Simulation summary

r2SCAN+rVV10 predicts that USn4Se7 [Cm] has a 6d-projected electron count per U site in the occupied bands of 2.5, a 5f-projected electron count per U site in the occupied bands of 2.9, a DOS-weighted average of E − E_F over occupied U 5f states of -1.15 eV, a 5s-projected electron count per Sn site in the occupied bands of 1.7, a DOS-weighted average of E − E_F over occupied Sn 5s states of -6.28 eV and a 5p-projected electron count per Sn site in the occupied bands of 1.8.